Simulation summary

| formula | space group | system | method | E_vac − E_CBM [eV] |
|---|---|---|---|---|
| PbSnS2(100) slab | No. 59 | 4.1 Å film | TASK | 2.40 |
| AgCuGeSe3 | Cc | (010) surface, 12.1 Å film | HSE | 4.61 |